Computed values

Calculations on inverse trirutile Cr2WO6 (P42/mnm) (spins ferromagnetic) with PBEsol yield a calculated band gap of 0.00 eV. With PBE+D3(BJ), we obtain for Pt3Se4S2 (R3) (-1% biaxial strain in the (0001) plane) an energy relative to the unstrained cell of 2.349 meV/atom and a mean in-plane stress, positive in tension of -2.050 GPa. Calculations on ordered AlP0.875As0.125 (Cm, no. 8) with r2SCAN yield a volume of 20.8 Å³ per atom. Calculations on TaNb4N5 (P-6m2) (-2.4% biaxial strain in the (11-20) plane) with MACE-MPA-0 (machine-learned potential) yield an energy relative to the unstrained cell of 31.59 meV/atom and a mean in-plane stress, positive in tension of -19.79 GPa.